First-principles data

RbNaMgBr4 in P21/m by r²SCAN+rVV10 → Rb 4p orbital occupancy per atom 6.0, centre of gravity of the occupied Rb 4p states with respect to the top of the valence band -9.16 eV, Br 4p orbital occupancy per atom 5.7, centre of gravity of the occupied Br 4p states with respect to the top of the valence band -1.11 eV
Ir6NpU in P4/mmm by r2SCAN → modulus of the Np atomic spin moment with SO coupling 2.43 μB
ordered Ba0.5Sr0.5CuAs2 in Amm2 by r2SCAN → As 4p orbital occupancy per atom 4.0, centre of gravity of the occupied As 4p states with respect to the Fermi energy -3.08 eV
Cu4La in I-4m2 by r2SCAN → unscreened plasma energy of the conduction electrons 1.83 eV, lowest plasmon frequency 11.56 eV, −Re(ε)/Im(ε) at a wavelength of 633 nm 0.71, solar absorptance α_s (opaque) 35 %, fraction of daylight transmitted by a 10-nm-thick film 34 %, width of the hyperbolic region 0.00 eV